First-principles data

Crystal & System & Functional & ¹⁴N HFC principal value A$_{ii}$ (lowest in magnitude) [MHz] & ¹⁴N principal hyperfine coupling constant (middle by magnitude) [MHz] & ¹⁴N hyperfine A-tensor eigenvalue with the largest absolute value [MHz] & Core-polarization contribution to the ¹⁴N isotropic hyperfine coupling constant [MHz] \\
\hline
wurtzite aluminium nitride & Au substituting for Al, charge +2, spin 1, about C3v symmetry, nucleus: N with 3 Al at 1.89 to 1.92 Å and 1 Au at 2.09 Å, with the most spin, mean of 3 alike & HSE06 & -1.98 & -6.26 & 22.6 & -10.8 \\